β-Si3N4, H_i–Ge_Si pair, net spin 0 μB at charge +1 and 1 μB at charge 0 | DD-r2SCAN (remark: it has rearranged away from the named sites; one charge is never the lowest (negative U)) | (+1/0) charge transition level above the VBM 4.21 eV | (+1/0) charge transition level below the CBM 2.74 eV
ordered Hf0.5Zr0.5O2 (space group #7), V_O–Si_Hf pair, on the O site with 2 Hf + 1 Zr neighbours at a mean 2.11 Å, net spin 0 μB at charge +2 and 1 μB at charge +1 | DD-r2SCAN (remark: one charge is never the lowest (negative U)) | (+2/+1) charge transition level above the VBM 4.53 eV | (+2/+1) charge transition level below the CBM 1.80 eV
sapphire (Al2O3), Mo_i, net spin 2 μB at charge +4 and 3 μB at charge +3 | HISS (remark: the same atoms are lower as another defect; an unsure charge correction; this method missed its lab check) | (+4/+3) charge transition level above the VBM 1.92 eV | (+4/+3) charge transition level below the CBM 7.53 eV
monoclinic ZrO2, N_i, net spin 1 μB at charge -2 and 0 μB at charge -3 | DD-r2SCAN (remark: one charge is never the lowest (negative U)) | (-2/-3) charge transition level above the VBM 3.36 eV | (-2/-3) charge transition level below the CBM 2.65 eV
an extra Rh atom in amorphous Si2N2O, mean over cells' lowest sites | PBEsol on r2SCAN geometries (remark: not checked against measurements; a learned potential made the glass; the guest binds to a flaw of the glass in some cells; inside a band) | (+3/+2) charge transition level above the VBM -0.83 eV
Si2CN4 (space group #41), Ni_Si | DD-RSH-CAM (remark: less sure for a partly filled d or f shell; a charge may not be stable; this method missed its lab check) | (+1/0) charge transition level above the VBM 1.43 eV | (+1/0) charge transition level below the CBM 6.03 eV | (0/-1) charge transition level above the VBM 1.66 eV | (0/-1) charge transition level below the CBM 5.80 eV
ferroelectric NbLiO3, Re_Li | r2SCAN with HSE06 band edges (remark: spin-orbit coupling matters here, and is left out; less sure for a partly filled d or f shell; an unsure finite-size correction; a charge may not be stable; the host's gap is unsure) | (+5/+4) charge transition level above the VBM 2.34 eV | (+5/+4) charge transition level below the CBM 2.69 eV
wurtzite AlN, Sc_Al–Hf_Al pair, in its lowest form at each charge | r2SCAN meta-GGA (remark: its two charges lie on unlike sites or axes; not checked against measurements) | (0/-1) charge transition level above the VBM 4.56 eV | pressure coefficient of ε(0/-1) − EV 3 meV/GPa | d(EC − ET)/dp, 0/-1 level 40 meV/GPa